Calculated properties

* clean Pt(111), In atom (in CH3In; bonded to C, and to 3 Pt of the surface) of reacted InMe3 (split into CH3In (on Pt) and 2 × CH3 (on Pt)), at a coverage of 0.94/nm²: PBEsol ΔSCF on r2SCAN+rVV10 geometries (remark: not checked against measurements; other products may be lower) work-function-corrected In 3d5/2 core-level shift relative to In bonded to 3 C in gaseous InMe3 (adsorbate-free surface Φ added) -0.79 eV
* W at the Σ9 (221)[1-10] symmetric tilt grain boundary in bcc Mo, substituting for Mo, 1.12 solute atoms per nm²: LAK + Landauer transport (remark: the same calculation in r2SCAN missed its lab check on pure metals' clean boundaries; the solute hardly binds there; the solute's site lies off the boundary plane; may not be converged) solute contribution to the specific grain boundary resistance 0.004 fΩ m², resistance-area product 0.948 fΩ m², mean electron reflection probability 52.2 %, area-normalized Landauer conductance 0.5504 ×10¹⁵ S/m²
* amorphous In-Ga-Zn oxide (In:Ga:Zn = 10:1:1), O atom (bonded to 4 In at 2.15 to 2.24 Å), defect-free, quenched sample 5: LAK on r2SCAN geometries (remark: such values missed their lab check; a learned potential made the glass) electric quadrupole coupling constant C_Q of the O-17 nucleus -1.09 MHz
* MoS2 (moly disulfide) in No. 194, 2H polytype, [0001] uniaxial tension, all other stress components zero: r2SCAN+rVV10 (remark: this method missed its lab check) ideal strength in tension (first peak of the true stress vs. strain curve) 1.80 GPa, ratio of theoretical strength to Young's modulus (σ_th/E) 0.038
* SiF3-N(SiH3)2 + CH3COOH in aqueous solution, Si-N bond cleavage (silicon nitride cluster model), 3 additional explicit water molecules, 1 M etchant, associative mechanism: ωB97M-V/C-PCM//B3LYP-D4 (remark: this method missed its lab check; in ωB97M-V/SMD it lies below a neighboring minimum, so is no barrier from that side) Gibbs free energy of the second transition state (H transfer) relative to the separated reactants at 25 °C 20.0 kJ mol⁻¹
* amorphous HfO2/amorphous In2O3 heterostructure, O atom (bonded to 1 O at 1.42 Å and 2 In at 2.20 to 2.22 Å; 3.6 Å from the defect's centre; 3.1 Å into the amorphous In2O3 from the interface) at an In vacancy with added 3 H (charge +6; 3.0 Å into the amorphous In2O3 from the interface) in a stack: r2SCAN ΔSCF on HSE06 geometries (remark: atoms' shifts narrowly missed their lab check; one small model of the interface; includes a wider rearrangement of the stack; an unsure alignment) defect-induced shift in the O 1s binding energy of the same atom 3.52 eV
* β-Si3N4(0001) slab with 6.0 NH2 and 6.0 NH surface sites per nm², reaction N-Zr(C5H5)(NMe2)2* + N2H4 → N-Zr(C5H5)(NMe2)(NHNH2)* + HNMe2 (co-reactant's ligand exchange; following N-H* + ZrCp(NMe2)3 → N-Zr(C5H5)(NMe2)2* + HNMe2; the grafted Zr is bonded to one NH of the surface), lateral cell size 1.50 nm²: transition-state theory on r2SCAN+rVV10 (remark: this method missed its lab check on barriers) log10 surface reaction rate constant (s⁻¹, from the adsorbed state, 300 °C) 5.7, log10 surface reaction rate constant (s⁻¹, from the adsorbed state, 400 °C) 6.6
* adsorbed SiH3CH3 on dmap-precovered (1.9 nm⁻²) Ni/Si-terminated NiSi(111), 1.54 nm² cell, dmap: 1-dimethylamino-2-propoxide: optB88-vdW//rev-vdW-DF2 (remark: the same calculation in rev-vdW-DF2 missed its lab check on clean surfaces; an adsorbed state may be short-lived; the layer has a lower arrangement that the search missed) adsorption energy (negative values indicate binding) -0.46 eV